Calculated properties

With rev-vdW-DF2, we obtain for CF2 on a (2×1)-O overlayer at threefold hollows on W(110), θ_O = 1/2 ML (intact molecule, surface coverage 0.88 nm^-2) (remark: at best metastable, as a reacted form is lower in r2SCAN+rVV10) a shortest bond from adsorbate C to surface W of 2.11 Å.